Simulation summary

InScO3 (#148), (0001) surface, film thickness 19.1 Å by r2SCAN => conduction band minimum below the vacuum level 2.9 eV